Compound; Symmetry; System; observed; Theory; Remark; E_vac − EF [eV]
Ni; Fm-3m; (5 -1 1) face, miscut from (100), without reconstruction; -; RPBE on rescaled PBEsol geometries; not checked against measurements; 4.54
TiN; Fm-3m; (243) surface, unreconstructed, vicinal to N-ended (111), second lowest-energy edge termination in PBEsol at midway chemical potentials, whose least coordinated atom is N with 2 neighbours, stoichiometric; TiN (Fm-3m): work function = 4.6 eV; PBEsol; not checked against measurements; 6.46
W(100) surface; Im-3m; no reconstruction; work function = 4.5 eV ((100) face); PBEsol; not checked against measurements; 4.22